First-principles data

formula & space group & system & theory & remark & result & expt. \\
\hline
tetragonal potassium tetrafluorogallate & No. 119 & - & HSE06 hybrid DFT & doubtful: the result may owe much to the strain of another method's geometry & calculated smallest direct gap 7.309 eV & - \\
Ru2CoCuAl8 & P4/mmm & - & GGA-PBE & - & density of states within about 0.4 eV of the Fermi level 0.403 states/eV per atom & - \\
tetragonal TiNiSi$_{4}$ & No. 123 & - & GGA-PBEsol & - & density of states within about 0.2 eV of the Fermi level 0.358 states/eV per atom; shear modulus (Hill average) 99.78 GPa; Young's modulus (Hill average) 244.7 GPa; elastic constant C11 245.2 GPa; elastic constant C12 92.19 GPa; elastic constant C13 99.75 GPa & - \\
CsTlClI & P4mm & (110) surface, 17.1 Å film & DFT-LDA & doubtful: it includes the strain energy of another functional's geometry & surface energy 0.13 J/m2 & - \\
monoclinic Ge$_{2}$SiN$_{4}$ (010) & No. 11 & film 6.1 angstroms in thickness & GGA-PBE & - & calculated band gap 1.29 eV & - \\
hexagonal IrCo$_{3}$ & No. 187 & - & r2SCAN meta-GGA & - & density of states within about 0.4 eV of the Fermi level 0.832 states/eV per atom; spin polarisation near the Fermi level -47.19 %; largest spin moment on one atom 1.991 μB & - \\
FeSbAs & Pmn21 & (100) surface, 6.1 Å film & GGA-PBE & doubtful & work function 4.36 eV & - \\
InGaS3 & R3c & Pb substituting for In, 1 in 6 & GGA-PBEsol & doubtful & net spin moment of the cell 0.001 μB; largest spin moment on one atom 0.000 μB & - \\
tetragonal YSc$_{2}$N$_{3}$ & No. 139 & - & r2SCAN meta-GGA & - & lowest optical phonon at the zone centre (negative if imaginary) 85.57 cm⁻¹ & - \\
monoclinic YLuTa$_{2}$O$_{8}$ & No. 5 & neutral Lu-on-Ta antisite defect (site 1 of 2), vs. pure elements, 24 atoms/cell & LAK & doubtful: it includes the strain energy of another functional's geometry & formation energy 4.50 eV & - \\
rhombohedral Si$_{7}$C & No. 146 & - & RPBE & - & density of states within about 0.4 eV of the Fermi level 0.134 states/eV per atom & - \\
TiFe & - & slab model of the (110) surface, t ≈ 8 Å, outermost Fe atoms replaced with Co & GGA-PBEsol & - & calculated band gap 0.00 eV & - \\
ilmenite-type zinc metasilicate & No. 148 & - & GGA-PBE & - & formation energy -2.13 eV/atom & ZnSiO3 (phase not stated): formation enthalpy = -1260 kJ/mol (298 K) \\
cubic V$_{3}$MoCo$_{4}$Si$_{4}$ & No. 215 & - & PET-OMat-S (machine-learned potential) & - & bulk modulus 195 GPa & - \\
WC-type niobium nitride (11$\bar{2}$0) & - & film 14.8 angstroms in thickness & GGA-PBEsol & doubtful: it includes the strain energy of another functional's geometry & surface energy 3.17 J/m2 & - \\
Ta3NbCr8 & P3m1 & - & MACE-MPA-0 (machine-learned potential) & - & transverse speed of sound in a polycrystal 2.696 km/s; elastic Debye temperature 374.1 K & - \\